Calculated properties

[rev-vdW-DF2] adsorbed NH₂ on bare Cu(110), adsorbed as the whole molecule, 0.93 per square nanometre: shortest bond from adsorbate N to surface Cu = 1.94 Å